formula  space group  system  functional  remark  work function [eV]
Ag2BaPd(10-10)  No. 166  8.0 Å thick layer  DFT-HSE06  doubtful: the cells may differ in a second way, such as a distortion that only some of them made, so their differences needn't come from the stated change  3.38
NiSe6Ta2  No. 12  isolated sheet, 1 monolayer  DFT-PBEsol  -  5.31
B3Nb2(001)  No. 63  9.3 Å thick layer  DFT-HSE06  -  4.11
CaAu2GaAl  I-4m2  (100) surface, 8.3 Å film  AM05  -  3.61